Simulation summary

We ran HISS on K2Y2SeS3 (space group Cm) (remark: doubtful: it includes the strain energy of another functional's geometry) and found that its energy relative to the composition-weighted average of KYS2 and KYSe2 in their P-3m1 forms is 5.028 meV/atom.